First-principles data

crystal; symmetry; system; functional; remark; conduction band minimum below the vacuum level [eV]; expt.
SnGeTe2; Cm; (010) surface, 10.7 Å film; r²SCAN; -; 4.1; -
ZrSSe; P-3m1; sheet, 4-layer; rSCAN; -; 5.3; -
GaAlS3; C2/m; (001) facet, thickness t = 20.6 Å; HSE06@PBE; -; 4.9; -
MgCdCl4; C2/m; sheet, 2 layers; HSE06@PBE; -; 3.4; -
In2Ga2Se3Te; Pm; sheet, 2-layer; LDA; doubtful; 4.6; -
GeSiO4; Cmmm; (010) facet, thickness t = 6.1 Å; GGA-PBE; -; 5.9; -
Ge4Te3S; -; sheet; SCAN; -; 3.5; -
PtPdSe2TeS; -; sheet; r²SCAN; doubtful; 3.9; -
m-hafnia; -; (010) facet, thickness t = 5.2 Å; AM05; -; 1.3; HfO2 (phase not stated): electron affinity = 2.7 eV
marcasite-type OsP2; Pnnm; (010) surface, 11.8 Å film; GGA-PBEsol; -; 4.9; -
theta-Al2O3; C2/m; (100) surface, 17.4 Å film; HSE06@PBE; -; 1.9; Al2O3 (amorphous): electron affinity = 3 eV
sodium thiophosphate; -; (001) film, thickness ≈ 14 Å, indices referred to the ordered cell, Te substituted for the outermost S; GGA-PBE; -; 3.9; -
MoTe4Br; P-1; sheet, 2 layers; r2SCAN+D3(BJ); -; 4.0; -
TiSnS4; Imma; (110) facet, thickness t = 12.5 Å; GGA-PBE; -; 5.5; -
InGaAsBi; R3m; (11-20) surface, 13.2 Å film; GGA-PBEsol; -; 4.1; -
InGa3Se4; Cm; sheet, 2-layer; PBE+D3; doubtful; 4.3; -